Simulation summary

According to HSE06, Sc_S defect in a free-standing 2H-WS₂ monolayer (remark: such sites, shapes and spins missed their lab check) has a distance from the Sc atom to its nearest neighbour, W (charge -1) of 2.76 Å and a Bader charge of the Sc atom (charge -1) of 1.41 e.